Simulation summary

Calculations on the (10-11) surface of KSbO3 (space group R-3) (18.2 Å film) with r2SCAN meta-GGA yield an average distance from each atom to its closest neighbor of 2.097 angstrom, a slab thickness d between the centres of the outermost atoms of 18.92 angstrom and a minimum nearest-neighbour distance of 1.859 angstrom.